DFT results

* tetragonal NpOS (P4/nmm), (100) surface plane, film 9.4 angstroms in thickness: PBEsol+SOC (remark: doubtful: the cells may be in different spin or electronic states, so their differences needn't come from the stated change) net magnetic moment μ 0.88 Bohr magnetons per atom
* tetragonal ordered Ta0.8Nb0.2Mo (P4/mmm), (110) surface plane, film 4.5 angstroms in thickness: HSE (remark: doubtful: it includes the strain energy of another functional's geometry) surface energy σ 3.04 J/m^2
* Ag14GaSn (Amm2): DFT-LDA density of electronic states g(E) within roughly 0.4 eV on either side of the Fermi level 0.285 states/eV per atom
* tetragonal Ge4Pd3RhY2 (P-4m2), neutral missing palladium atom (v(Pd)) (5-fold site), 40-atom supercell, elemental reference states: TM (remark: doubtful: it includes the strain energy of another functional's geometry) defect formation energy 1.54 eV
* ZrMn2P2 (I4/mmm), (100) surface, 3.8 Å film: r²SCAN density of electronic states g(E) within roughly 0.2 eV on either side of the Fermi level 0.483 states/eV per atom, spin polarisation in the vicinity of the Fermi level -18.30 %, highest spin moment of any atom 1.475 Bohr magnetons
* orthorhombic HfO8Ti2V (Immm): vdW-DF2 net magnetic moment μ 0.08 Bohr magnetons per atom
* monoclinic Mo4NbTa2W2 (C2/m), (100) surface plane, film 6.4 angstroms in thickness: r²SCAN surface energy σ 3.48 J/m^2
* PdAl2 (Fm-3m), Pt substituting for Al, 1 in 32: HSE (remark: doubtful) density of electronic states g(E) within roughly 0.4 eV on either side of the Fermi level 0.310 states/eV per atom
* BaAgCrTe3 (P21/m), (010) surface, 8.5 Å film: HSE highest spin moment of any atom 3.509 Bohr magnetons
* trigonal AsBa2H2Mg2P (P31m): PET-MAD-S 1.6 (machine-learned potential) enthalpy of formation -0.97 eV per atom
* Sc4Rh7Ge6 (Im-3m), Nb substituting for Sc, 1 in 8: r²SCAN ΔE_sub 1.90 eV
* triclinic ordered SiSe0.5S0.5 (P1): rev-vdW-DF2 V/N 23.2 Å³ per atom
* rhombohedral perovskite CuLaO3: HSEsol density of electronic states g(E) within roughly 0.4 eV on either side of the Fermi level 0.181 states/eV per atom
* EuPt4In (F-43m), K substituting for Eu, 1 in 4: HSE density of electronic states g(E) within roughly 0.4 eV on either side of the Fermi level 0.394 states/eV per atom, spin polarisation in the vicinity of the Fermi level 26.70 %, total spin moment m_s of the cell 20.27 Bohr magnetons, highest spin moment of any atom 6.853 Bohr magnetons
* tetragonal GeIr2LaP (P4/nmm), (100) surface plane, film 8.3 angstroms in thickness: HISS+SOC calculated band gap E_g 0.00 eV
* monoclinic TaTi4W13 (Cm), far configuration: OFR2 density of electronic states g(E) within roughly 0.4 eV on either side of the Fermi level 0.787 states/eV per atom
* orthorhombic Ag2AlSc2 (Cmmm), (110) surface plane, film 4.2 angstroms in thickness: r²SCAN work function φ 3.47 eV
* rhombohedral AsCaHZn (R-3m), neutral calcium self-interstitial (Ca(i)), 56-atom supercell, elemental reference states: GGA-PBEsol defect formation energy 1.94 eV
* Mg2AgAlS4 (I-42m): HSE enthalpy of formation -1.25 eV per atom
* M-type GdO4Ta (C2/c), (010) surface plane, film 16.5 angstroms in thickness: HSE12 valence band maximum below the vacuum level 8.40 eV
* Li8Pb3 (C2/m), (110) surface, 8.1 Å film: HISS calculated band gap E_g 0.00 eV
* monoclinic AlBa2Te4 (P21/m): HISS (remark: doubtful) density of electronic states g(E) within roughly 0.4 eV on either side of the Fermi level 0.011 states/eV per atom
* monoclinic Bi2FeO6Sn (P21/c), (010) surface plane, film 6.0 angstroms in thickness: GGA-PBEsol surface energy σ 0.66 J/m^2
* triclinic ordered Cs0.5Rb1.5Li2SiO4 (P1): GGA-PBEsol (remark: doubtful) hole effective mass (harmonic mean over directions) 3.632 m_0